compound & system & theory & remark & result \\
\hline
bare monoclinic ZrO2(-111) & Si atom (bonded to H and 3 C) of intact adsorbed SiHMe3, coverage 0.75 per nm² & r2SCAN on r2SCAN+rVV10 geometries & at best metastable, as a reacted form is lower & Bader atomic charge q(Si) in the electronic ground state 2.75 e; Bader charge of Si with the core hole (hole charge included) 1.80 e; adsorbate Bader electron gain in the core-hole state (overstates charge transfer) 0.13 \\
the reaction TiCl4* → TiCl3* + Cl* on Si-terminated C54-TiSi2(111) precovered with 17.6 H per nm² & 1.36 nm² cell & rev-vdW-DF2 & this method missed its lab check on clean surfaces' barriers; the layer has a lower arrangement that the search missed; the barrier may be too high, as the path starts above the reactants' lowest state; the surface itself rearranges; the search may have missed a lower arrangement of the layer; may include a further rebuilding of the surface & transition-state energy relative to the gas-phase reactant 0.36 eV \\
bare cubic TaN(100), distorted & etch step Cl2(g) → 2 Cl (each on 1 Ta) (Cl2 breaking its Cl-Cl bond), 1.54 nm² surface cell & r2SCAN+rVV10 & not checked against measurements; no saddle was found; the ideal slab's distortion is peculiar to this cell & energy barrier from the start of the reaction path 0.00 eV \\
C$_{2}$H$_{6}$ adsorption on fluorinated bixbyite Y$_{2}$O$_{3}$(111), bridging F coverage 3.1 nm⁻² & associative (non-dissociative) adsorption at 0.52 nm⁻² & ωB97M-V//r2SCAN+rVV10 & not checked against measurements & adsorption energy, negative when adsorption is favourable -0.47 eV \\